{"compound": "Pt(CH2CHCH2)2 + Si2H6 → Pt(CH2CHCH2)(SiH3) + SiH3CH2CHCH2 (silylation, gas phase)", "method": "PW6B95-D3(BJ)//ωB97X-D3(BJ)", "remark": "not checked against measurements", "H(TS) − ΣH(isolated starting reactants) at 298 K for step 1 of 2 on the singlet path [kJ mol⁻¹]": 37.4}